DFT (r2SCAN) predicts that (O2)_i in amorphous In–Ga–Zn–O (In:Ga:Zn = 2:1:2) (charge -2, as a peroxide ion, with O bonded to Zn at 2.04 Å, Ga at 2.09 Å, Ga at 2.22 Å, and O bonded to Zn at 1.95 Å, Zn at 2.06 Å) (remark: a learned potential made the glass) has a O-O bond length of 1.472 Å, a highest harmonic wavenumber of the defect's atoms, with the host held of 880 cm-1 and a mean Bader charge of that O of -0.72 e.